Computed values

[RPBE+D3] 8H-ZnS (space group #186), -1.5% biaxial strain in the (10-10) plane, other dimensions held: average electron effective mass = 0.19 m0 [measured: unstrained ZnS (phase not stated): electron mass 0.28 m_e (at Γ)]
[DFT-PBE] HfZrSi2O8 (space group Pm), on the lattice of HfZrTi2O8 (remark: doubtful): average electron effective mass = 0.82 m0
[PBEsol+D3(BJ)-ATM] KBaTiBiO6 (space group #216), at 12 GPa: average electron effective mass = 0.36 m0
[DFT-PBE] ordered Mg0.4Zn0.6S0.8Se0.2 (space group #160), +3% biaxial strain in the (0001) plane: average electron effective mass = 0.18 m0
[DFT (LDA)] Na6AsPO8 (space group #195): average electron effective mass = 0.46 m0
[DFT-PBE] BaSrTi2O6 (space group P4/mmm), -2.4% biaxial strain in the (100) plane: average electron effective mass = 0.58 m0
[DFT-r2SCAN] ordered Ge0.5Si2.5N4 (space group #6), +2% uniaxial strain along [010]: average electron effective mass = 0.46 m0
[DFT-PBEsol] ScInGa2O6 (space group #156): average electron effective mass = 0.24 m0
[DFT-PBEsol] W2MoS6, sheet, +4.8% uniaxial strain along a shortest lattice vector, other dimensions held: average electron effective mass = 0.33 m0
[mBJ] Na2CdSe2 (space group #72): average electron effective mass = 0.32 m0
[DFT (LDA)] AlInC3N6 (space group #161): average electron effective mass = 0.95 m0
[DFT-r2SCAN] Hf2SnO6 (space group #164): average electron effective mass = 0.63 m0
[LDA+SOC] PdTe2, sheet, +2% biaxial strain in its plane: average electron effective mass = 0.42 m0
[optB86b-vdW] Pb2ZrTiO6 (space group Pmm2) (remark: doubtful): average electron effective mass = 1.06 m0
[rVV10] Sc2Ge2Te5 (space group #164), -3% biaxial strain in the (0001) plane: average electron effective mass = 0.74 m0
[DFT-PBEsol] 15R-SiC: average electron effective mass = 0.35 m0 [measured: electron mass 1 m_e (15R)]
[GLLB-SC] T2-MgAl2C2 (space group P-3m1), +1.2% biaxial strain in the (0001) plane: average electron effective mass = 0.39 m0
[DFT-PBE] ordered Mg0.375Zn0.625S0.125Se0.875 (space group #6), -3% biaxial strain in the (010) plane: average electron effective mass = 0.14 m0
[DFT (LDA)] Li2SiO3 (space group #36): average electron effective mass = 0.57 m0
[DFT (LDA)] ordered Cd0.2Hg0.2Zn0.6S (space group #160), -2.25% biaxial strain in the (11-20) plane: average electron effective mass = 0.11 m0
[DFT (LDA)] Ag2CrO4 (space group #63): average electron effective mass = 1.37 m0
[DFT-PBE] SnGeSiN4 (space group #6), +5.4% shear strain between [010] and [001]: average electron effective mass = 0.26 m0
[r²SCAN+rVV10] ordered W0.5Mo0.5S1.5Se0.5 (space group #8) (remark: doubtful): average electron effective mass = 0.59 m0
[DFT-PBE] Cs2BaPbCl6 (space group #123): average electron effective mass = 0.39 m0
[DFT-PBE] ordered Mg0.5Cd0.25Zn0.25O (space group #8): average electron effective mass = 0.24 m0
[DFT-r2SCAN] In2CdF4 (space group #139): average electron effective mass = 0.49 m0
[DFT-PBEsol] ordered In0.75Ga0.25Se0.75S0.25, sheet, +0.75% biaxial strain in its plane: average electron effective mass = 0.18 m0
[DFT-PBE] ordered CsPbCl1.5I1.5 (space group #25): average electron effective mass = 0.27 m0
[DFT-PBE] ordered Ga0.8Al0.2N (space group #119), +0.75% biaxial strain in the (100) plane: average electron effective mass = 0.17 m0
[DFT-PBEsol] ordered Cd0.2Mg0.8S (space group #160): average electron effective mass = 0.24 m0
[DFT-PBE] Ta2NbAsO10 (space group #38) (remark: doubtful): average electron effective mass = 1.77 m0
[rev-vdW-DF2] ordered W0.25Mo0.75Te2 (space group #25), -1% uniaxial strain along [001] (remark: doubtful): average electron effective mass = 0.48 m0